Crystal & Symmetry & Case & Theory & Remark & Result \\
\hline
Nb2MoSi2 & P4/mbm & W substituting for Mo, 1 in 6 & vdW-DF & - & density of electronic states g(E) within roughly 0.4 eV on either side of the Fermi level 0.631 states/eV per atom \\
Fe7Si & I4/mmm & (1 0 0) surface, film 9.8 angstroms in thickness & r²SCAN & - & theoretical energy gap 0.00 eV \\
PbYbZn & P6_3mc & (10-10) surface, film 12.2 angstroms in thickness & MACE-MPA-0 (machine-learned potential) & - & surface formation energy 0.83 J m⁻² \\
Ga5InPt10 & P2/m & - & PBEsol & - & ΔEf -0.53 eV atom⁻¹ \\
CsF4Sb & C2 & (1 0 0) surface, film 11.3 angstroms in thickness & PBEsol & - & electron affinity (EA) 2.40 eV \\
Au3C4Nb8Sn & Imm2 & - & r²SCAN & - & ΔEf -0.53 eV atom⁻¹ \\
Hf3N5NbTi & R3m & - & AM05 & doubtful & density of electronic states g(E) within roughly 0.4 eV on either side of the Fermi level 0.369 states/eV per atom \\
ScPdSi & P-6m2 & (11-20) surface, 6.3 Å film & r²SCAN & doubtful: the cells may differ in a second way, such as a distortion that only some of them made, so their differences needn't come from the stated change & density of electronic states g(E) within roughly 0.2 eV on either side of the Fermi level 0.523 states/eV per atom \\
Al7Cu4NiO16 & Cmm2 & short dopant–dopant distance & optPBE-vdW & - & density of electronic states g(E) within roughly 0.4 eV on either side of the Fermi level 0.443 states/eV per atom; electron spin polarization in an energy window around EF -63.81 %; total magnetic moment per cell 5.994 Bohr magnetons; largest atomic spin magnetic moment 0.602 Bohr magnetons \\
CaRu3Ta2 & P4/mmm & - & HSE12s & - & density of electronic states g(E) within roughly 0.4 eV on either side of the Fermi level 0.310 states/eV per atom \\
In3N7Sc4 & R3 & lutetium at the scandium position (Lu_{Sc}) (site 1 of 2), with 25% lutetium & WC & - & theoretical widest band gap in the vicinity of the Fermi level 1.760 eV; theoretical E_gap (HOMO-LUMO) 1.760 eV \\
Y4Ga2O & I4/mmm & (100) surface, 4.5 Å film & r²SCAN & doubtful: the cells may differ in a second way, such as a distortion that only some of them made, so their differences needn't come from the stated change & surface formation energy 1.06 J m⁻² \\
Al2As2Ga2PSb & P1 & - & PBE0 & - & theoretical energy gap 2.20 eV \\
Cd5MgTe6 & P2 & bismuth at the cadmium position (Bi_{Cd}) (site 3 of 3), substituted fraction x = 1/10 & LDA & doubtful & total magnetic moment per cell 0.004 Bohr magnetons; largest atomic spin magnetic moment 0.000 Bohr magnetons \\
AlCaCuZn & R3m & - & PBEsol & - & compression modulus 57 GPa \\
AgKSe & P4/nmm & (1 0 0) surface, film 4.4 angstroms in thickness & r²SCAN & - & theoretical direct gap Eg,dir 0.888 eV \\
MgCuVO4 & Cmcm & Nb substituting for V, 1 in 6 & M11 & - & theoretical widest band gap in the vicinity of the Fermi level 8.539 eV; theoretical E_gap (HOMO-LUMO) 8.539 eV \\
Al6Cu3Rh & P3m1 & - & PET-MAD-S 1.6 (machine-learned potential) & - & elastic stiffness c44 70.91 GPa; ν_VRH 0.234; isotropic aggregate VP 6.545 km s⁻¹; transverse sound velocity vt of the polycrystalline aggregate 3.856 km s⁻¹; Debye temperature from elastic constants 518.6 K \\
Al2C2Ta3Zr & P3m1 & - & r²SCAN & - & ΔEf -0.66 eV atom⁻¹ \\
Ge2LaLi & Pnma & neutral missing lithium atom (v_{Li}), 32 atoms per supercell, pure elements as reference & AM05 & doubtful: it includes the strain energy of another functional's geometry & E_form 1.23 eV \\
Al4TaTi & Cmcm & (0 1 0) surface, film 12.2 angstroms in thickness & r²SCAN+SOC & - & WF 4.17 eV \\
CaIrLa2 & - & (11-20) thin film, slab thickness of about 8 Å, surface indexed in the ordered cell & r²SCAN & - & WF 2.83 eV \\
CaZrSi2O7 & C2 & Ga substituting for Si, 1 in 6 & PET-OMat-S (machine-learned potential) & - & ΔE_sub 4.79 eV \\
Cu3Pt5 & R-3m & - & EAM (force field) & - & elastic stiffness c44 54.47 GPa; ν_VRH 0.374 \\